First-principles data

Formula; Symmetry; System; Theory; Remark; Result
orthorhombic ZnAs; -; Te incorporated on the As sublattice (TeAs); r2SCAN with HSE06 band edges; further charges may be stable; "trap level E_t − E_v (1+/1-) 0.80 eV; trap depth E_c − E_t (1+/1-) 0.10 eV"
hexagonal La2O3; P-3m1; C on O's site; HSE06 hybrid DFT; shallow levels aren't counted; minimum stable charge -2 e
Br3 In1; R-3; Mg incorporated on the In sublattice (MgIn); r2SCAN+rVV10 with HSE06 band edges; further charges may be stable; "unpaired electron count at charge 0 1; unpaired electron count at charge -1 0.00"
(100)-oriented Heusler Pd2HfAl surface; Fm-3m; outermost layer half a plane of Pd, subsurface HfAl; r2SCAN meta-GGA; -; Pd surface-atom displacement along the outward normal, referenced to the slab center -0.21 Å